Calculated properties

crystal, system, theory, remark, result
P on Ti's site in amorphous TiB2, mean over sites, PBEsol on r²SCAN geometries, not checked against measurements; a learned potential made the glass; some hops differ from the host atom's; only 2 sites gave a value; sites were chosen for an easy hop of the host's atom, binding energy to a neighboring Ti vacancy (positive = attractive) 0.13 eV
amorphous Ti47N33O20 with one Ti atom replaced by Au, arithmetic mean over sites, PBEsol on r²SCAN geometries, not checked against measurements; a learned potential made the glass; some hops differ from the host atom's; some hops don't start from their lowest state; only 2 sites gave a value; sites were chosen for an easy hop of the host's atom, "binding energy to a neighboring Ti vacancy (positive = attractive) 0.33 eV; difference in vacancy-mediated diffusion activation energy from Ti self-diffusion, taken as barrier difference less vacancy binding energy -0.36 eV"
K on Ti's site in amorphous Ti42Si8N50, mean over sites, RPBE on r²SCAN geometries, not checked against measurements; a learned potential made the glass; some hops differ from the host atom's; only 1 site gave a value; sites were chosen for an easy hop of the host's atom, binding energy to a neighboring Ti vacancy (positive = attractive) 0.28 eV